Computed values

At the r2SCAN level, TaZnAcO$_{5}$ (space group C2/c) shows a convex hull distance ΔE$_{hull}$ of 33 meV atom⁻¹, a cohesive energy E$_{c}$ of 6.42 eV per atom, a ρ$_{calc}$ of 8.19 g/cm3 and a heat of formation with spin-orbit effects included of -3.021 eV per atom.

According to r2SCAN, Pt$_{3}$Ru$_{2}$ (space group R$\bar{3}$m) (remark: metallic, and in good metals electrons carry most of the heat) has a B/G ratio of 2.70, a longitudinal wave velocity of 4.91 km/s, a shear sound velocity of 2.44 km/s, a mean sound velocity v$_{m}$ of 2.74 km/s, a T$_{Debye}$ of 334 K and a minimum lattice thermal conductivity κ$_{min}$ of 0.91 W m-1 K-1.